formula, symmetry, theory, remark, energy of mixing from AgGaP2S6 and AgGaP2Se6 in the C2 structure [meV/atom]
AgGaP2Se4S2, C2, r2SCAN, doubtful: it includes the strain energy of another functional's geometry, 2.586